DFT results

Within RPBE//r2SCAN+rVV10, the etch step (*O)3Si(OH) + HI(g) → (*O)3SiI + H2O(g) (HI replacing OH) on α-cristobalite SiO2(101) with 4.9 single silanols per nm² (1.63 nm² cell) (remark: r2SCAN+rVV10 missed its lab check on barriers) is found to have an activation barrier (from the adsorbed state) of 1.15 eV, a transition-state energy (relative to the separated reactants) of 1.15 eV and a reverse barrier (from the adsorbed products) of 1.01 eV.

Within HSE06-D3(BJ)//r2SCAN+rVV10 with a ωB97M-V cluster correction, the reaction H(g) + Cl* → HCl(g) (abstraction by a radical) at a surface Si atom on chlorine-terminated Si(110) surface (1.25 nm² cell) (remark: r2SCAN+rVV10 missed its lab check on barriers; includes the strain of a crowded layer) is found to have an activation barrier (from the adsorbed state) of 0.44 eV, a transition-state energy (relative to the separated reactants) of 0.47 eV, a reverse barrier (from the adsorbed products) of 1.51 eV and an overall barrier (largest rise from any state to a later one, desorption included) of 0.47 eV.

The reaction C5H9O2* + H* → tBuCOOH at a full inhibitor layer of pivalic acid (bound by tBuCOOH + NH2* → C5H9O2* + NH3; 3.4 per nm²) on amorphous Si3N4 with 4.3×10¹⁴ cm⁻² NH2 and 4.3×10¹⁴ cm⁻² NH (1.16 nm² cell) was studied in ωB97M-V//r2SCAN+rVV10 (remark: r2SCAN+rVV10 missed its lab check on layers' densities and losses; a higher saddle may lie on the way; its edge-sharing tetrahedra may be unusually reactive; one patch of a glass that a learned potential made; the slab has a lower form), where its activation barrier equals 3.16 eV.